DFT results

Ba4Ta2O9 (P6_3/m) / r2SCAN / shear modulus G: 35 GPa / Young's modulus of elasticity: 91 GPa
Li2ZnSiTe4 (I-42m) / r2SCAN / shear modulus G: 14 GPa / Young's modulus of elasticity: 37 GPa
γ-titanium aluminide / PBEsol / shear modulus G: 72 GPa / Young's modulus of elasticity: 180 GPa [experiment: TiAl (γ, P4/mmm): shear modulus = 75.7 GPa (298 K), Young's modulus = 175 GPa]
Sc3MoN4 (I-43m) / r2SCAN / shear modulus G: 171 GPa / Young's modulus of elasticity: 415 GPa